Calculated properties

Sr4Au (space group #87) was studied in r²SCAN, where its V/N equals 43 Å^3/atom.